DFT results

Q: What does r²SCAN give for monoclinic EuHfAs₂O₈ (space group C2)?
A: The minimum As–O interatomic distance is 1.66 Å, the minimum Hf–O interatomic distance is 2.03 Å and the minimum Eu–O interatomic distance is 2.57 Å.

Q: What does r2SCAN+rVV10 give for rhombohedral ZnRb₂Cs₂P₂ (space group R3̄m)?
A: The valence-band hole effective mass within the ab plane is 2.0 m0 and the c-axis hole effective mass is 1.2 m0.

Task: estimate the r²SCAN result for SrRh2Si2 (space group I4/mmm).
Answer: real part of the dielectric function at 633 nm 0.57 and imaginary part of the dielectric function at 633 nm 13

Q: What does r²SCAN give for Pd2Pt5Ag (space group Pbam)?
A: The principal EFG component Vzz at the Pd site is 1.77 ×10²¹ V/m², the asymmetry parameter of the electric field gradient at Pd is 0.11, the modulus of the palladium nuclear quadrupole coupling e²Qq/h is 28.2 MHz, the Pd NQR frequency ν_NQR (highest line) is 8.44 MHz, the principal EFG component Vzz at the Ag site is 0.95 ×10²¹ V/m² and the asymmetry parameter of the electric field gradient at Ag is 0.76.